Simulation summary

r²SCAN50 predicts that thortveitite-type Sc2Ge2O7 has a calculated E_gap of 9.82 eV. DFT-LDA predicts that MoIrCo5Al in Amm2, #38 (remark: doubtful: it includes the strain energy of another functional's geometry) has an enthalpy of formation of -0.21 eV atom⁻¹. HSE03 gives a 2D slab of CuCl2 (remark: doubtful: this k-mesh is coarse for a metal) a CBM depth below vacuum of 5.59 eV. SG4 gives K2HfCu2S4 in C2/m, #12 (remark: doubtful: it includes the strain energy of another functional's geometry) an enthalpy of formation of -1.08 eV atom⁻¹.